Calculated properties

Formula	Symmetry	Functional	ε<sub>s</sub>
Sc<sub>2</sub>OSeF<sub>2</sub>	R-3m, No. 166	DFT-PBEsol	23.1